[PET-OMat-S (machine-learned potential)] rhombohedral HgZnS2 (R3m, no. 160), under biaxial strain of +3% in the (0001) plane (remark: without LO-TO splitting): highest zone-center phonon = 297 cm⁻¹